Calculated properties

[optB88-vdW] HfZr3Cl8 (Cm) (remark: doubtful: it includes the strain energy of another functional's geometry): energy of mixing ΔE_mix (reference states: ZrCl2 and HfCl2, both in space group Fmm2) = -0.255 meV atom⁻¹